Formula & Symmetry & System & Theory & Remark & Result \\
\hline
B20 AlPt & P2$_{1}$3 & - & r2SCAN+rVV10 & - & density of states within about 0.2 eV of the Fermi level 0.196 states/eV per atom \\
Al$_{2}$NiSr(11$\bar{2}$0) & R$\bar{3}$m & 8.3 Å film & r2SCAN meta-GGA & - & surface energy 1.1 J/m2 \\
C$_{4}$TaZr$_{4}$(100) & I4/m & 3.6 Å film & r2SCAN meta-GGA & - & surface energy 2.5 J/m2 \\
Ga$_{2}$In$_{4}$Se$_{5}$Te & P3m1 & Si atom occupying a Ga lattice site (Si$_{Ga}$) (next to 1 In and 3 Se), 1 in 6 & HSE06+D3(BJ) & doubtful & net spin moment of the cell 0.500 μB; largest spin moment on one atom 0.058 μB \\